DFT results

compound, symmetry, case, theory, result
CuCo₂InO₄, "C2/m, no. 12", +1% isotropic strain within the (001) plane, GGA-PBEsol, "density of states within about 0.2 eV of the Fermi level 0.461 states/eV per atom; energy relative to the unstrained cell 1.707 meV/atom; mean in-plane stress, positive in tension 2.597 GPa"
Ni4TiAl3, Im-3m, -, LDA, density of states within about 0.2 eV of the Fermi level 0.608 states/eV per atom
KYGa2Sb2, Pmm2, at 3 GPa, GGA-PBEsol, density of states within about 0.2 eV of the Fermi level 0.344 states/eV per atom
La2FeScO6, R-3, -3% uniaxial strain along [0001], WC, density of states within about 0.2 eV of the Fermi level 0.185 states/eV per atom; spin polarisation near the Fermi level -3.39 %; largest spin moment on one atom 3.824 μB
AuSbSSe, Amm2, at 2 GPa, GGA-PBE, density of states within about 0.2 eV of the Fermi level 0.234 states/eV per atom; mean Fermi velocity 8.116 10⁵ m/s
NaAuB2Te4, I422, -, GGA-PBE, density of states within about 0.2 eV of the Fermi level 0.236 states/eV per atom
tungsten phosphide (WP), "P6₃/mmc, no. 194", "under 2.5 GPa pressure, NiAs-type starting geometry", RPBE, density of states within about 0.2 eV of the Fermi level 0.373 states/eV per atom; mean Fermi velocity 6.904 10⁵ m/s
WMoCo6, P-6m2, at 5 GPa, GGA-PBE, density of states within about 0.2 eV of the Fermi level 0.703 states/eV per atom; spin polarisation near the Fermi level -13.13 %; largest spin moment on one atom 0.372 μB